F at the (11-22)[1-100] symmetric tilt grain boundary of hcp Ru, one segregated atom for every 0.95 nm² of boundary by DFT-r2SCAN (remark: not checked against measurements; the host has moments that may be an artifact) => solute energy at the fracture surface, left in place after cleavage, relative to substitutional solution in bulk Ru (negative = segregates) -4.84 eV